| Formula | Space group | Case | Functional | Result |
|---|---|---|---|---|
| WPd₃ | I4/mmm, tetragonal | at p = 10 GPa | HSE06 | theoretical band gap 0.00 eV |
| K₂TlTaSe₄ | I4̄2m, tetragonal | in the unit cell of Rb₂TlTaSe₄ | HSE06 | theoretical smallest direct gap 3.035 eV |